{"compound": "FePa2GeO8", "space_group": "Cmmm", "method": "r2SCAN+U", "conduction-band effective mass along c [mₑ]": 4.3, "electron m* (∥ a) [mₑ]": 5.0}
{"compound": "AgCoPO4", "space_group": "P-1", "method": "r2SCAN+U", "effective mass of electrons at an angle of 15° to the crystallographic b axis [mₑ]": 0.46, "electron m* at 21° relative to the a–b plane normal [mₑ]": 0.62, "electron effective mass me* at 20° from a [mₑ]": 0.64}
{"compound": "MgCoO2", "space_group": "P21/m", "method": "r2SCAN+U", "electron effective mass along the b axis [mₑ]": 4.4}
{"compound": "AgVF6", "space_group": "C2/m", "method": "DFT-r2SCAN", "electron effective mass me* at 7° from a [mₑ]": 6.7, "electron effective mass along the b axis [mₑ]": 7.0, "electron m* at 7° relative to the a–b plane normal [mₑ]": 34}
{"compound": "BaCuCrTe3", "space_group": "P21/m", "method": "r2SCAN+rVV10", "electron effective mass along the b axis [mₑ]": 0.82, "effective mass mn* for electrons 2° away from the c axis [mₑ]": 1.8, "effective mass of conduction electrons along a direction inclined 2° to the reciprocal lattice vector a* [mₑ]": 7.6}
{"compound": "fergusonite cerium niobate", "method": "r2SCAN+U", "electron effective mass along a direction 9° from [10−1] [mₑ]": 1.3, "electron effective mass along a direction 16° from [101] [mₑ]": 2.9, "electron effective mass along the b axis [mₑ]": 3.2}
{"compound": "LiCaOCl", "space_group": "P63mc", "method": "DFT-r2SCAN", "me* (∥ ab) [mₑ]": 0.50, "conduction-band effective mass along c [mₑ]": 0.44}
{"compound": "Bi2Cu(SeO3)4", "space_group": "P21/c", "method": "DFT-r2SCAN", "electron effective mass me* at 3° from a [mₑ]": 8.0}
{"compound": "C14H10N4", "space_group": "P-1", "method": "r2SCAN+rVV10", "electron effective mass along a direction 13° from [111] [mₑ]": 0.57, "electron effective mass along a direction 8° from [11−1] [mₑ]": 2.6, "electron effective mass along a direction 15° from [1−10] [mₑ]": 5.9}
{"compound": "C16H20O", "space_group": "P21", "method": "r2SCAN+rVV10", "electron effective mass along the b axis [mₑ]": 1.3, "electron effective mass along a direction 4° from [101] [mₑ]": 22, "electron effective mass along a direction 6° from [10−1] [mₑ]": 27}
{"compound": "AcCrTeO6", "space_group": "P312", "method": "r2SCAN+U", "me* (∥ ab) [mₑ]": 0.66, "conduction-band effective mass along c [mₑ]": 0.65}
{"compound": "CsYP2Se5S2", "space_group": "C2", "method": "r2SCAN+rVV10", "effective mass of conduction electrons along a direction inclined 15° to the reciprocal lattice vector a* [mₑ]": 0.27, "electron effective mass along the b axis [mₑ]": 0.46, "effective mass mn* for electrons 15° away from the c axis [mₑ]": 2.1}
{"compound": "AlAsS4", "space_group": "P-42c", "method": "r2SCAN+rVV10", "me* (∥ ab) [mₑ]": 1.7, "conduction-band effective mass along c [mₑ]": 0.97}
{"compound": "dolerophanite (copper oxysulfate)", "method": "DFT-r2SCAN", "electron effective mass along the b axis [mₑ]": 6.3, "effective mass of conduction electrons along a direction inclined 19° to the reciprocal lattice vector a* [mₑ]": 14}
{"compound": "KTlPb2Br6", "space_group": "R3", "method": "r2SCAN+rVV10", "me* (∥ ab) [mₑ]": 0.84, "conduction-band effective mass along c [mₑ]": 1.1}
{"compound": "C14H14IN3O2", "space_group": "P-1", "method": "r2SCAN+rVV10", "electron effective mass along a direction 13° from [110] [mₑ]": 1.9, "electron effective mass me* at 17° from a [mₑ]": 2.3}
{"compound": "CsLa(NH2)4", "space_group": "Cc", "method": "DFT-r2SCAN", "electron effective mass me* at 6° from a [mₑ]": 0.50, "electron effective mass perpendicular to that direction [mₑ]": 0.49}
{"compound": "Cs2RhVS4", "space_group": "Fddd", "method": "r2SCAN+rVV10", "electron m* (∥ a) [mₑ]": 12}
{"compound": "NaAcS2", "space_group": "I41/amd", "method": "r2SCAN+rVV10", "me* (∥ ab) [mₑ]": 0.88, "conduction-band effective mass along c [mₑ]": 0.52}
{"compound": "CaBi2MnO6", "space_group": "R3", "method": "r2SCAN+U", "me* (∥ ab) [mₑ]": 1.2, "conduction-band effective mass along c [mₑ]": 1.5}
{"compound": "LiCoPdF6", "space_group": "P42nm", "method": "r2SCAN+U", "me* (∥ ab) [mₑ]": 2.1}
{"compound": "C8H12N2O8Zn", "space_group": "P21/c", "method": "r2SCAN+rVV10", "effective mass of conduction electrons along a direction inclined 6° to the reciprocal lattice vector a* [mₑ]": 12, "electron effective mass along the b axis [mₑ]": 18, "effective mass mn* for electrons 6° away from the c axis [mₑ]": 26}
{"compound": "AgCuHg2F8", "space_group": "P-1", "method": "DFT-r2SCAN", "effective mass mn* for electrons 4° away from the c axis [mₑ]": 1.7, "electron effective mass along a direction 17° from [1−10] [mₑ]": 3.6, "electron effective mass along a direction 5° from [110] [mₑ]": 10}
{"compound": "LiAc2TaS6", "space_group": "R-3", "method": "DFT-r2SCAN", "me* (∥ ab) [mₑ]": 0.88, "conduction-band effective mass along c [mₑ]": 0.84}